DFT results

1. gas-phase abstraction pathway from IrH(CO)4 + OH to Ir(CO)4 + H2O: CCSD(T)//ωB97X-D3(BJ) (remark: the same calculation in ωB97M-V missed its lab check on transition metals' reaction enthalpies; strong spin-orbit coupling is left out) ΔH_r(T = 298 K) -182.9 kJ mol⁻¹